Relaxed structures from a DFT study of the reaction C4H7O* + H2O → butanal + OH* at a full inhibitor layer of butanal (bound by butanal → C4H7O* + ½ H2; 6.1 per nm²) on bare Co(0001)

They can include metastable forms and reference structures, such as a clean host or a free molecule. Learned potentials proposed many of the starting structures, and made any amorphous part.

A slab (C32Co112H57O9, net moment 199.4 μB), relaxed in r2SCAN+rVV10 with the first 56 atoms held:
210
Lattice="13.0347 0 0 -6.5174 11.2884 0 0 0 27.5" pbc="T T F"
Co 3.724 0.537 6
Co 10.242 0.537 6
Co -0.466 1.344 6
Co 6.052 1.344 6
Co 1.862 2.15 6
Co 8.38 2.15 6
Co 4.19 2.957 6
Co 10.707 2.957 6
Co 0 3.763 6
Co 6.517 3.763 6
Co 2.328 4.569 6
Co 8.845 4.569 6
Co -1.862 5.375 6
Co 4.655 5.375 6
Co 0.465 6.182 6
Co 6.983 6.182 6
Co -3.724 6.988 6
Co 2.793 6.988 6
Co -1.397 7.794 6
Co 5.121 7.794 6
Co 0.931 8.601 6
Co 7.448 8.601 6
Co -3.259 9.407 6
Co 3.259 9.407 6
Co -0.931 10.213 6
Co 5.586 10.213 6
Co -5.121 11.02 6
Co 1.397 11.02 6
Co 5.121 0.269 8.001
Co 11.638 0.269 8.001
Co 0.931 1.075 8.001
Co 7.448 1.075 8.001
Co 3.259 1.881 8.001
Co 9.776 1.881 8.001
Co -0.931 2.688 8.001
Co 5.586 2.688 8.001
Co 1.397 3.494 8.001
Co 7.914 3.494 8.001
Co 3.724 4.3 8.001
Co 10.242 4.3 8.001
Co -0.465 5.107 8.001
Co 6.052 5.107 8.001
Co 1.862 5.913 8.001
Co 8.38 5.913 8.001
Co -2.328 6.719 8.001
Co 4.19 6.719 8.001
Co 0 7.526 8.001
Co 6.517 7.526 8.001
Co -4.19 8.332 8.001
Co 2.328 8.332 8.001
Co -1.862 9.138 8.001
Co 4.655 9.138 8.001
Co 0.466 9.945 8.001
Co 6.983 9.945 8.001
Co -3.724 10.751 8.001
Co 2.793 10.751 8.001
Co -0.471 1.336 10.033
Co 6.038 1.352 10.014
Co 1.874 2.162 10.043
Co 0.025 3.757 10.037
Co -1.842 5.365 10.032
Co -1.394 7.806 10.001
Co 5.13 7.8 10.041
Co 0.948 8.616 10.024
Co 5.577 10.2 10.014
Co -5.099 11.01 10.028
Co 3.732 0.541 10.076
Co 10.247 0.533 10.068
Co 8.408 2.158 10.058
Co 4.187 2.974 10.096
Co 10.71 2.959 10.077
Co 6.536 3.759 10.066
Co 2.356 4.593 10.136
Co 8.865 4.573 10.052
Co 4.654 5.353 10.075
Co 0.494 6.191 10.089
Co 6.982 6.172 10.061
Co -3.723 7.006 10.068
Co 2.797 6.99 10.057
Co 7.467 8.608 10.093
Co -3.253 9.403 10.068
Co 3.269 9.432 10.109
Co -0.919 10.23 10.06
Co 1.404 11.039 10.083
Co 0.897 1.04 11.906
Co -2.29 6.718 11.907
Co 11.658 0.229 12.015
Co 7.412 1.102 11.98
Co 3.239 1.857 12.013
Co 9.784 1.86 12.032
Co 5.61 2.64 11.989
Co -0.921 2.661 11.998
Co 1.412 3.464 12.041
Co 7.913 3.454 12.015
Co 10.313 4.316 12.041
Co -0.452 5.053 12.003
Co 6.042 5.115 12.02
Co 8.4 5.921 11.973
Co 4.208 6.694 11.973
Co 6.541 7.508 11.985
Co -0.041 7.576 11.957
Co 2.285 8.319 11.987
Co -1.835 9.117 11.99
Co 0.458 9.916 12.019
Co 6.931 9.973 11.999
Co -3.77 10.756 12.019
Co 5.097 0.227 12.071
Co 4.647 9.069 12.082
Co 2.749 10.708 12.122
Co 1.836 5.868 12.18
Co -4.188 8.278 12.154
Co 3.77 4.274 12.293
O 8.855 4.602 13.397
C 11.302 2.169 13.6
C 5.178 4.076 13.63
O 3.05 7.229 13.616
C 3.687 8.402 13.573
O -2.898 9.632 13.64
C -2.393 10.862 13.584
C 7.782 0.51 13.691
O 10.752 0.974 13.711
O 2.301 2.478 13.686
C 2.657 3.751 13.733
C -0.037 6.955 13.679
C 7.243 9.32 13.692
O 0.324 5.725 13.804
O 7.54 8.072 13.837
O 1.397 10.519 13.818
H 6.337 5.875 13.941
O 5.457 2.876 13.982
H 8.882 4.844 14.327
C 5.714 5.166 14.546
H 8.405 2.265 14.674
H -1.244 3.927 14.72
H -5.411 11.153 14.671
H 4.516 1.29 14.776
H -0.076 8.754 14.779
H 4.172 10.065 14.82
C 4.15 0.276 14.913
C 7.9 1.333 14.947
C -1.609 2.914 14.906
H 4.879 5.799 14.858
C 3.727 9.073 14.918
C -5.822 10.173 14.938
C -0.314 7.702 14.952
C 2.443 4.36 15.092
H 2.82 5.383 15.098
H -1.406 7.673 15.096
H 6.153 10.376 15.141
H 3.109 0.36 15.25
H 6.875 1.644 15.184
H 2.683 9.229 15.216
H 7.279 3.949 15.343
H 1.363 4.436 15.252
H 0.306 2.065 15.38
H 10.427 2.984 15.359
H -0.528 10.691 15.593
C 6.543 4.659 15.721
H 5.472 8.07 15.682
H 7.835 6.406 15.83
H 9.585 0.395 15.884
C -0.668 2.181 15.868
H -4.106 9.345 15.916
H 11.979 1.173 16.042
H 4.059 3.203 15.951
H 1.487 7.112 15.954
C 4.44 8.258 15.992
C -1.54 10.848 15.978
H 3.955 7.28 16.078
C 8.568 0.686 16.153
C 3.057 3.534 16.228
C 0.417 7.163 16.179
C -5.136 9.604 16.175
H -1.954 9.854 16.167
H 2.467 2.622 16.363
H 5.904 4.079 16.393
H 0.098 6.135 16.372
H 1.525 11.054 16.422
C 7.229 5.779 16.492
H 7.416 8.672 16.473
H 1.806 0.262 17.043
H -0.118 3.924 17.032
H 6.5 6.436 16.971
H 5.435 1.365 17.082
H 9.133 2.557 17.102
C -0.512 2.917 17.19
H 0.533 9.048 17.244
C 5.035 0.364 17.268
C 8.598 1.635 17.345
H 7.874 5.376 17.277
C 4.399 8.968 17.337
H 4.816 9.975 17.26
C -5.165 10.598 17.33
H 3.752 5.208 17.417
C 0.185 8.025 17.412
C 3.109 4.329 17.524
H -6.189 10.812 17.644
H 4.041 0.487 17.703
H 7.59 1.918 17.656
H -1.472 3.014 17.705
H -0.876 8.079 17.667
H 3.369 9.068 17.689
H 2.117 4.683 17.814
H 0.176 2.393 17.857
H -0.846 11.17 18.014
H 4.966 8.428 18.099
H 9.098 1.181 18.203
H -4.623 10.217 18.198
H 3.504 3.727 18.346
H 0.719 7.628 18.278

A slab (C32Co112H57O9, net moment 198.9 μB), relaxed in r2SCAN+rVV10 with the first 56 atoms held:
210
Lattice="13.0347 0 0 -6.5174 11.2884 0 0 0 27.5" pbc="T T F"
Co 3.724 0.538 6
Co 10.242 0.538 6
Co -0.466 1.344 6
Co 6.052 1.344 6
Co 1.862 2.15 6
Co 8.38 2.15 6
Co 4.19 2.956 6
Co 10.707 2.956 6
Co 0 3.763 6
Co 6.517 3.763 6
Co 2.328 4.569 6
Co 8.845 4.569 6
Co -1.862 5.375 6
Co 4.655 5.375 6
Co 0.466 6.182 6
Co 6.983 6.182 6
Co -3.724 6.988 6
Co 2.793 6.988 6
Co -1.397 7.794 6
Co 5.121 7.794 6
Co 0.931 8.601 6
Co 7.448 8.601 6
Co -3.259 9.407 6
Co 3.259 9.407 6
Co -0.931 10.213 6
Co 5.586 10.213 6
Co -5.121 11.02 6
Co 1.397 11.02 6
Co 5.121 0.269 8.001
Co 11.638 0.269 8.001
Co 0.931 1.075 8.001
Co 7.448 1.075 8.001
Co 3.259 1.881 8.001
Co 9.776 1.881 8.001
Co -0.931 2.688 8.001
Co 5.586 2.688 8.001
Co 1.397 3.494 8.001
Co 7.914 3.494 8.001
Co 3.724 4.3 8.001
Co 10.242 4.3 8.001
Co -0.466 5.107 8.001
Co 6.052 5.107 8.001
Co 1.862 5.913 8.001
Co 8.38 5.913 8.001
Co -2.328 6.719 8.001
Co 4.19 6.719 8.001
Co 0 7.526 8.001
Co 6.517 7.526 8.001
Co -4.19 8.332 8.001
Co 2.328 8.332 8.001
Co -1.862 9.138 8.001
Co 4.655 9.138 8.001
Co 0.466 9.945 8.001
Co 6.983 9.945 8.001
Co -3.724 10.751 8.001
Co 2.793 10.751 8.001
Co -0.471 1.348 10.044
Co 6.042 1.354 10.037
Co 1.874 2.154 10.042
Co 0.006 3.762 10.031
Co 0.474 6.188 10.043
Co 2.8 6.998 10.045
Co 5.131 7.81 10.043
Co 0.934 8.61 10.041
Co 5.572 10.213 10.016
Co -5.1 11.014 10.033
Co 3.734 0.545 10.08
Co 10.249 0.543 10.053
Co 8.39 2.148 10.059
Co 4.194 2.971 10.102
Co 10.702 2.966 10.091
Co 6.53 3.763 10.066
Co 2.356 4.56 10.074
Co 8.866 4.577 10.069
Co -1.856 5.377 10.072
Co 4.645 5.366 10.074
Co 6.977 6.179 10.06
Co -3.717 7.005 10.081
Co -1.393 7.803 10.064
Co 7.46 8.618 10.078
Co -3.251 9.407 10.08
Co 3.263 9.404 10.067
Co -0.921 10.221 10.073
Co 1.377 11.029 10.054
Co 0.9 1.058 11.913
Co 2.77 10.749 11.918
Co 11.668 0.256 12.034
Co 7.44 1.041 12.018
Co 3.235 1.884 12.021
Co 9.783 1.856 12.037
Co 5.605 2.648 12.007
Co -0.916 2.673 12.02
Co 7.9 3.431 12.009
Co 1.389 3.512 12.029
Co -0.417 5.093 12.005
Co 6.026 5.124 12.018
Co 1.855 5.898 11.959
Co 8.372 5.924 11.98
Co -2.319 6.746 12.018
Co 4.219 6.735 11.98
Co 0.007 7.504 12.011
Co 6.532 7.523 11.978
Co 2.314 8.324 12.023
Co -1.842 9.138 12.034
Co 0.478 9.905 12.04
Co 6.931 9.986 11.998
Co -3.767 10.766 12.025
Co 5.094 0.245 12.068
Co 10.281 4.278 12.095
Co -4.21 8.284 12.106
Co 4.646 9.128 12.069
Co 3.744 4.319 12.261
O 8.791 4.608 13.407
C 11.279 2.18 13.618
C 5.101 4.127 13.638
C -0.922 7.007 13.576
O 3.191 7.311 13.633
C 3.678 8.546 13.59
C -2.414 10.975 13.618
O 10.714 0.988 13.701
O 2.284 2.531 13.671
C 2.552 3.83 13.663
O -1.441 5.784 13.661
C 7.227 9.31 13.683
O -2.898 9.739 13.657
C 7.567 0.419 13.782
O 7.549 8.068 13.817
O 5.378 2.924 13.979
H 6.267 5.91 13.977
O 0.906 10.474 14.011
H 8.985 4.802 14.33
H 8.302 2.228 14.611
C 5.63 5.206 14.57
H -0.678 8.807 14.684
H -5.495 11.139 14.688
H 4.398 1.415 14.823
H -1.305 3.907 14.806
H 4.058 10.239 14.83
C 4.038 0.398 14.944
C -1.644 2.88 14.946
H 2.57 5.548 14.922
H 4.794 5.845 14.873
C -0.893 7.758 14.877
C 3.616 9.245 14.916
C 7.156 10.145 14.937
C 7.77 1.339 14.964
C 2.223 4.515 14.959
H 1.129 4.552 15.045
H 2.551 9.396 15.139
H 6.089 10.31 15.132
H 2.976 0.472 15.211
H 6.763 1.698 15.21
H 1.132 7.209 15.317
H -1.891 7.689 15.333
H 0.284 2.055 15.404
H 10.387 2.908 15.396
H 7.19 3.989 15.375
H -0.697 10.788 15.746
C 6.44 4.685 15.751
C 0.165 7.198 15.83
H 5.298 8.212 15.783
H 9.471 0.473 15.943
C -0.696 2.132 15.888
H 3.83 3.465 15.944
H 7.74 6.415 15.899
H -4.153 9.329 15.9
H 11.973 1.11 16.028
C 4.26 8.441 16.044
H -0.066 6.151 16.052
H 3.743 7.481 16.132
C -1.716 10.995 16.077
C 8.448 0.756 16.198
C 2.809 3.78 16.172
C -5.184 9.572 16.166
H 2.245 2.858 16.339
H -2.167 10.026 16.302
H 5.79 4.092 16.403
C 7.101 5.803 16.543
H 7.379 8.63 16.454
H 1.419 11.128 16.505
H 0.517 9.042 16.907
H 1.716 0.23 17.048
H 6.357 6.469 16.987
H 5.275 1.554 17.102
H 8.965 2.681 17.066
H -0.218 3.861 17.104
C 0.255 8.002 17.119
C -0.572 2.834 17.232
C 4.833 0.579 17.325
H 3.44 5.523 17.295
H 4.656 10.175 17.287
C -5.222 10.551 17.333
C 8.462 1.753 17.351
C 2.802 4.644 17.424
H 7.711 5.402 17.356
C 4.194 9.187 17.369
H 3.829 0.76 17.713
H 7.449 2.016 17.661
H -1.536 2.879 17.743
H 1.796 5.002 17.658
H -0.698 8.005 17.655
H 3.156 9.34 17.676
H 6.789 10.73 17.668
H 1.016 7.593 17.787
H 0.134 2.319 17.888
H 5.423 0.116 18.119
H 8.985 1.347 18.22
H 4.707 8.643 18.164
H -4.652 10.177 18.186
H 3.17 4.09 18.29
